Calculated properties

Formula & Theory & Shortest bond from adsorbate Ti to surface Al [Å] & Shortest bond from adsorbate Ti to surface Ti [Å] & Shortest bond from adsorbate C to surface Al [Å] & Shortest bond from adsorbate Cl to surface Al [Å] & Ti-C bond length within the adsorbate [Å] & Longest C-C bond length within the adsorbate [Å] \\
\hline
Ti(cyclo[CCHCHCHCH])Cl3 adsorbed on Al-terminated Al3Ti(110) & rev-vdW-DF2 & 2.80 & 2.83 & 2.10 & 2.33 & 2.19 & 1.48 \\